Calculated properties

MoO$_3$ (molybdenum(VI) oxide) (Cmcm) | PET-OMat-S (machine-learned potential) (remark: doubtful: it includes the strain energy of another functional's geometry) | ΔE (vs. P21/m phase): 4.69 meV atom⁻¹
NaOH (R3m) | SevenNet-0 (machine-learned potential) | ΔE (vs. P21/m phase): 47.67 meV atom⁻¹
NbW (Pm-3m) | RPBE (remark: doubtful: it includes the strain energy of another functional's geometry) | ΔE (vs. P21/m phase): 22.65 meV atom⁻¹
BaSb$_2$ (Pa$\bar{3}$) | DFT-r2SCAN (remark: doubtful: it includes the strain energy of another functional's geometry) | ΔE (vs. P21/m phase): 497.8 meV atom⁻¹
MoTe$_2$ (molybdenum ditelluride) (Pa$\bar{3}$) | r²SCAN+rVV10 (remark: doubtful: it includes the strain energy of another functional's geometry) | ΔE (vs. P21/m phase): 224.4 meV atom⁻¹
MoAg (R$\bar{3}$m) | PW91 (remark: doubtful: it includes the strain energy of another functional's geometry) | ΔE (vs. P21/m phase): 114.5 meV atom⁻¹
LiV$_2$O$_4$ (P2/m) | DFT-r2SCAN (remark: doubtful: it includes the strain energy of another functional's geometry) | ΔE (vs. P21/m phase): 3.74 meV atom⁻¹
B2 NiTi | AM05 (remark: doubtful: it includes the strain energy of another functional's geometry) | ΔE (vs. P21/m phase): 46.05 meV atom⁻¹